Calculated properties

vdW-DF-cx run on SnTa6Sb (space group Pm-3) (remark: doubtful: it includes the strain energy of another functional's geometry) finished: enthalpy of mixing ΔH_mix from the Pm-3n end members Ta3Sb and Ta3Sn = -4.409 meV atom⁻¹